Calculated properties

HSE06 on r2SCAN+rVV10 geometries gives a self-supporting (010)-cut sheet of orthorhombic HfO₂ (polar space group Pmn2_1, No. 31) made up of 6 layers of cations (hkl in the 3.4 × 5.1 × 3.8 Å cell setting, 2 H₂O/26 Å² adsorbed on each face) (remark: not checked against measurements; sensitive to the arrangement of H; the k-mesh can miss a band edge) an EA (bulk band edge, mean of both faces) of 1.27 eV.
optB86b-vdW on r2SCAN geometries predicts that manganese diffusion by exchange with a vacancy in Ti₂AlN [No. 194] (occupying the Al lattice site, associated with a missing Al atom) (remark: not checked against measurements; activation energies built on it missed their lab check) has an activation energy for migration within the (001) plane of 0.74 eV and a highest transition-state energy among the impurity hops, referenced to the ground-state impurity–vacancy complex of 0.67 eV.